First-principles data

According to optB88-vdW, ordered Zr₀.₅Ti₀.₅VN₂ in No. 166 (remark: doubtful: it includes the strain energy of another functional's geometry) has a heat of formation of -1.58 eV/atom.
At the HISS level, Ni substituting for Pt in SrPt2Cd4 in P42/mnm (1 in 8) shows a density of states within about 0.4 eV of the Fermi energy of 0.303 states/eV per atom.
According to DFT-PBEsol, Cd2Zn2Se3Te in Pm has a bulk elastic modulus of 53 GPa.
At the PET-OMat-S (machine-learned potential) level, the (10-10) surface of CsCaI3 in R-3c (10.0 Å film) shows a surface energy of 0.13 J m⁻².
At the DFT-r2SCAN level, the WPtNi₂ (100) surface in No. 119 (3.6 Å film) shows a density of states within about 0.2 eV of the Fermi energy of 0.789 states/eV per atom.
According to DFT-r2SCAN, the AlBiS₂ (112̄0) surface in No. 166 (5.2 Å film) has an E_vac − E_VBM of 4.95 eV.
According to HSEsol, Cl substituting for O in La5Si3O in P63/mcm (1 in 4) has a density of states within about 0.4 eV of the Fermi energy of 0.477 states/eV per atom.
At the DFT-PBEsol level, In₅N₂P₂Sb in No. 119 shows a theoretical energy gap of 0.00 eV.
At the DFT-PBEsol level, Ba₂ZnWO₆ in No. 225 shows a theoretical width of the largest electronic gap close to EF of 2.941 eV and a theoretical E_LUMO − E_HOMO of 2.941 eV.
At the PET-OMat-S (machine-learned potential) level, the CaZn₂Al₂ (100) surface in No. 139 (4.1 Å film) shows a surface energy of 0.93 J m⁻².
According to DFT-PBEsol, the (010) surface of PbSO3 in P21/m (10.6 Å film) has an E_vac − E_VBM of 6.13 eV.
According to DFT-HSE06, a neutral zinc antisite on the titanium site (Zn_Ti) (site 2 of 2) in Ti₄ZnInO₂ in No. 187 (32-atom cell, from the pure elements) (remark: doubtful: it includes the strain energy of another functional's geometry) has a formation enthalpy of 0.97 eV.